LDA on r²SCAN+rVV10 geometries gives a slab model of the tetragonal HfO₂ (110) surface (P42/nmc, free-standing, 2 cation layers) (orientation given in the axes of a 3.6 × 3.6 × 5.2 Å cell, both faces clean, constrained to its original symmetry) (remark: not checked against measurements) a parent bulk phase energy with the monoclinic (P21/c) bulk set to zero of 114.6 meV per cation.

one-shot HSE06 on r²SCAN+rVV10 orbitals and geometries gives a free-standing (001) film of 6 cation layers cut from non-polar orthorhombic (Pbcn) ZrO2 (indexed on a 5.0 × 5.6 × 5.2 Å cell, bare) (remark: not checked against measurements) a parent bulk phase energy with the monoclinic (P21/c) bulk set to zero of 108.6 meV per cation.

one-shot HSE06 on r²SCAN+rVV10 orbitals and geometries predicts that a free-standing (110) film of 8 cation layers cut from tetragonal (P42/nmc) Hf0.5Zr0.5O2 (indexed on a 3.6 × 3.6 × 5.2 Å cell, Hf and Zr in alternate planes, bare) (remark: not checked against measurements) has a parent bulk phase energy with the monoclinic (P21/c) bulk set to zero of 125.9 meV per cation.